Compound & Space group & Case & Theory & Remark & Result \\
\hline
[MoO2(H3SiO4)(OH)(H2O)2](aq) ⇌ [MoO3(H3SiO4)]⁻(aq) + 2 H2O + H⁺(aq) & - & ligand, in any protonation state: silicate & r2SCAN-D4/SMD//B3LYP-D4 with no outer waters and a literature proton hydration energy & the same calculation in ωB97M-V/SMD missed its lab check; the method's mean absolute error on like measurements is 4.0 log units & pKa (25 °C) -1.9 \\
gas-phase dissociative electron attachment e⁻ + Nb(OEt)4 → Nb(OEt)3 + OEt⁻ & - & - & B2GP-PLYP-D3(BJ)//ωB97X-D3(BJ) & not checked against measurements & minimum energy thermochemically required for the reaction at 0 K 2.27 eV \\
gas-phase dissociative electron attachment e⁻ + HfH(vinyl)3 → Hf(vinyl)3⁻ + H & - & - & ωB97M-V//ωB97X-D3(BJ) & not checked against measurements & minimum energy thermochemically required for the reaction at 0 K 3.11 eV \\
gaseous MoMeF3 & - & name: trifluoro(methyl)molybdenum & binary-encounter-Bethe (BEB) theory on Hartree-Fock orbitals with an ωB97M-V threshold & not checked against measurements; Hartree-Fock's electronic state may differ from DFT's & maximum total ionisation cross section by electron impact 9.65 Å²; electron kinetic energy at the ionisation cross-section peak (E_peak) 100 eV \\
cubic OsSi & #221 & vacancy on the Os sublattice (VOs) & PBEsol + dilute-defect thermodynamics with r2SCAN vibrations & the same calculation in r2SCAN missed its lab check on diffusion in compounds; uses lower magnetic states in which it wasn't relaxed & base-10 logarithm of the equilibrium number of defects per lattice site at 400 °C in the stoichiometric compound -8.8; log10 of the equilibrium defect concentration per lattice site at 400 °C with 0.2 at.% excess Os -15.1; log10 of the equilibrium defect concentration per lattice site at 400 °C with 0.2 at.% excess Si -2.4 \\
a-InGaZnO (In:Ga:Zn = 1:1:4) & - & O atom (bonded to 4 Zn; 3.64 Å from the defect) at an O vacancy holding two H (charge +2; as one H on metal and a hydroxyl; the missing O was bonded to 1 Ga and 2 Zn; nearest metals Ga at 1.8 Å, Zn at 1.9 Å, Zn at 2.9 Å, Ga at 3.3 Å and Zn at 3.4 Å) & LAK on r2SCAN geometries & such values missed their lab check; a learned potential made the glass & ¹⁷O NMR quadrupolar coupling parameter C_Q 2.15 MHz \\
CF2 on the fluorinated rutile TiO2(110) surface carrying 5.2 terminal and 5.2 bridging F atoms per nm² & - & molecular adsorption, coverage 0.87 nm⁻² & r2SCAN+rVV10 & not checked against measurements; depends on the slab's thickness; the surface is metastable, as it has a lower form; at best metastable, as a reacted form is lower in r2SCAN+rVV10 & adsorption energy (negative if bound) -0.33 eV \\
ZnInGaO4 & R3m & Ti on Ga's site, ordered model, charge +1, no free-carrier scattering, averaged over directions & HSE06 (partly with r2SCAN force constants) + T-matrix and Boltzmann transport & the same calculation in r2SCAN missed its lab check on dopants that give free carriers; the defect's scattering is probably a little low; the real, disordered material conducts heat much less well & lattice thermal conductivity κ_L (300 K, 1e17 defects/cm³) 25.4 W/m·K; κ_ph (T = 300 K, n_def = 1 × 10¹⁸ cm⁻³) 25.4 W/m·K; κ_ph (T = 300 K, n_def = 1 × 10¹⁹ cm⁻³) 25.3 W/m·K; lattice thermal conductivity at room temperature for a defect concentration of 1 × 10²⁰ cm⁻³ 24.7 W/m·K; phononic thermal conductivity at room temperature with 1 × 10²¹ defects per cubic centimetre 20.4 W/m·K \\